With DFT-r2SCAN, we obtain for monoclinic SrIrSn (No. 12) (remark: metallic, and in good metals electrons carry most of the heat) a K/μ of 2.02, a speed of sound (longitudinal) of 3.23 km s⁻¹, a transverse sound velocity of 1.76 km s⁻¹, an average speed of sound of 1.96 km s⁻¹, a Debye characteristic temperature of 196 K and a minimum lattice thermal conductivity of 0.42 W/m·K. With DFT-r2SCAN, we obtain for orthorhombic Ca2CuAu2 (No. 71) a N(EF) of 0.39 per eV per atom. Calculations on Na3La2CeS6 (C2/m) with r²SCAN+rVV10 shifted to the HSE06 gap yield a refractive index n for 589 nm light polarised normal to (001) of 2.05, an a-axis refractive index at 589 nm of 2.17 and a refractive index nb at 589 nm of 2.17. With DFT-r2SCAN, we obtain for monoclinic CsPt2B2 (No. 12) a formation energy per atom of -0.4 eV/atom. With DFT-r2SCAN, we obtain for orthorhombic Ti3Pd2Cu (No. 65) a ρλ product along the least favorable axis of 10.7 ×10⁻¹⁶ Ω m². With DFT-r2SCAN, we obtain for triclinic Pd7Cu4In (No. 2) a formation energy per atom of -0.2 eV/atom. With DFT-r2SCAN, we obtain for La3Ga8Al3 (Immm) a bulk modulus B0 of 74 GPa. With DFT-r2SCAN, we obtain for tetragonal Sc3Cu2In (No. 123) an unscreened Drude plasma energy of 4.46 eV, a smallest principal Drude plasma energy ħω_p of 4.09 eV, a lowest plasmon energy of 12.83 eV, a solar absorptivity of the opaque material of 47 %, a light transmittance τv of a 10 nm layer of 34 % and a spectral width of the indefinite-permittivity range of 0.00 eV. Calculations on trigonal BaBi2O6 (No. 162) with DFT-HSE06 yield a theoretical Eg^dir of 2.86 eV, a theoretical band gap including spin-orbit coupling of 2.85 eV and a theoretical minimum direct band gap with spin-orbit coupling of 2.87 eV. When it is measured, the optical gap is 2.6 eV (diffuse reflectance) and the optical gap is 1.93 eV (diffuse reflectance). Calculations on orthorhombic Ca2AlSi (No. 38) with DFT-r2SCAN yield a partial DOS of Ca 3d states at EF per eV and Ca atom of 0.26, a partial DOS of Al 3p states at EF per eV and Al atom of 0.38 and a partial DOS of Si 3p states at EF per eV and Si atom of 0.20. With DFT-r2SCAN, we obtain for monoclinic SbP2O7 (No. 14) a theoretical Eg^dir of 3.35 eV and a theoretical band gap including spin-orbit coupling of 3.31 eV. With DFT-r2SCAN, we obtain for Ag2BeSiS4 (I-4) a Be-site Vzz of -0.011 ×10²¹ V/m², a beryllium electric field gradient (EFG) asymmetry parameter of 0.00, a Be quadrupolar coupling magnitude of 0.014 MHz, a highest Be NQR frequency of 0.007 MHz, a Si-site Vzz of -0.058 ×10²¹ V/m² and a silicon electric field gradient (EFG) asymmetry parameter of 0.00. With DFT-r2SCAN, we obtain for rhombohedral YMg2Au4In (No. 166) an Y 4d PDOS per atom integrated over occupied states of 2.3, a centroid of the occupied Y 4d PDOS (EF = 0) of -2.61 eV, an Au 5d PDOS per atom integrated over occupied states of 9.7, a centroid of the occupied Au 5d PDOS (EF = 0) of -4.97 eV, an In 5s PDOS per atom integrated over occupied states of 1.5 and a centroid of the occupied In 5s PDOS (EF = 0) of -5.68 eV. With DFT-r2SCAN, we obtain for BiAlO4 (Cmmm) a formation energy per atom of -1.8 eV/atom. With DFT-r2SCAN, we obtain for hexagonal lanthanum oxysulfide (No. 194) a C11 of 166 GPa, a C12 of 80.7 GPa, a C13 of 65.8 GPa, a C33 of 178 GPa and a C44 of 50.9 GPa. With DFT-r2SCAN, we obtain for rhombohedral Pd3CuSb8 (No. 148) a reflectance (λ = 450 nm) of 66 %, a reflectance (λ = 550 nm) of 64 %, a reflectance (λ = 633 nm) of 63 % and a reflectance (λ = 650 nm) of 62 %. With DFT-r2SCAN, we obtain for orthorhombic HgCd2O3 (No. 44) a theoretical band gap including spin-orbit coupling of 0.06 eV. With r²SCAN+rVV10, we obtain for monoclinic BaCaNi (No. 11) (remark: elastically unstable) a density of 3.79 g/cm^3. Calculations on monoclinic Ca2Pd3Sb2 (No. 12) with DFT-r2SCAN yield a C44 of 30.3 GPa, a C55 of 20.8 GPa, a C66 of 16.7 GPa, a C15 of 2.1 GPa, a C25 of -13.4 GPa and a C35 of 10.6 GPa. Calculations on Y4NiCu3 (Pmm2) with DFT-r2SCAN yield an unscreened Drude plasma energy of 3.64 eV, a smallest principal Drude plasma energy ħω_p of 2.72 eV, a lowest plasmon energy of 12.44 eV, a Q_LSP (−ε′/ε″) at 633 nm of 0.45, a solar absorptivity of the opaque material of 38 % and a light transmittance τv of a 10 nm layer of 33 %. Calculations on tetragonal Pd5Pt4Ge4 (No. 87) with DFT-r2SCAN yield an average partial charge on palladium by Bader partitioning of -0.12 e, an average partial charge on platinum by Bader partitioning of -0.46 e and an average partial charge on germanium by Bader partitioning of 0.61 e. Calculations on tetragonal MgTi2Ni3 (No. 123) with DFT-r2SCAN yield a reflectance (λ = 450 nm) of 48 %, a reflectance (λ = 550 nm) of 42 %, a reflectance (λ = 633 nm) of 41 % and a reflectance (λ = 650 nm) of 41 %. Calculations on Nb3Sb2S6 (P63/mcm) with DFT-r2SCAN yield an unscreened Drude plasma energy of 2.42 eV, a smallest principal Drude plasma energy ħω_p of 2.11 eV, a lowest plasmon energy of 20.10 eV, a solar absorptivity of the opaque material of 61 %, a light transmittance τv of a 10 nm layer of 37 % and a spectral width of the indefinite-permittivity range of 0.00 eV. Calculations on tetragonal YPdB4 (No. 139) with DFT-r2SCAN yield a mean Bader basin volume V_Bader of Y of 13.8 Å³, a mean Bader basin volume V_Bader of Pd of 16.4 Å³ and a mean Bader basin volume V_Bader of B of 9.0 Å³. Calculations on tetragonal V5Cr4Al (No. 123) with DFT-r2SCAN yield a N(EF) of 0.84 per eV per atom. With r²SCAN+rVV10, we obtain for triclinic AgICl5 (No. 2) an Ag–Cl nearest-neighbor distance of 2.42 Å and an I–Cl nearest-neighbor distance of 2.42 Å. Calculations on Fe5Ni4Cu (P-1) with DFT-r2SCAN yield a saturation magnetisation μ_0M_s of 1.77 T and a Fermi-level spin polarization of -58 %. With r²SCAN+rVV10, we obtain for orthorhombic CaGaSb (No. 63) a Ga 4s PDOS per atom integrated over occupied states of 1.2, a centroid of the occupied Ga 4s PDOS (EF = 0) of -7.03 eV, a Ga 4p PDOS per atom integrated over occupied states of 2.2, a Sb 5s PDOS per atom integrated over occupied states of 1.6, a centroid of the occupied Sb 5s PDOS (EF = 0) of -9.55 eV and a Sb 5p PDOS per atom integrated over occupied states of 4.3. Calculations on orthorhombic Sr2Pt3Al9 (No. 63) with DFT-r2SCAN yield a Pt–Al nearest-neighbor distance of 2.63 Å and a Sr–Al nearest-neighbor distance of 3.11 Å. With DFT-r2SCAN, we obtain for tetragonal ErTiSi (No. 129) an average partial charge on erbium by Bader partitioning of 1.42 e, an average partial charge on titanium by Bader partitioning of 0.84 e and an average partial charge on silicon by Bader partitioning of -2.26 e. Calculations on triclinic CrO(SeO4) (No. 2) with DFT-HSE06 yield a theoretical bandgap energy of 1.1 eV. Calculations on rhombohedral NaSr3IrO6 (No. 167) with DFT-r2SCAN yield a formation energy per atom of -2.3 eV/atom.